{"compound": "3C-SiC", "space_group": "F-43m", "system": "Mg on Si's site, 3C polytype, charge +1, spin 3/2, about Td symmetry, nucleus: Si with 4 C at 1.88 Å, 4.61 Å from the atom with the most spin, mean of 12 alike", "method": "r2SCAN on HSE06 geometries", "remark": "the isotropic part lacks core polarization", "isotropic ²⁹Si hyperfine coupling a [MHz]": 0.02, "axial ²⁹Si hyperfine coupling b (A∥ = a + 2b) [MHz]": -0.43}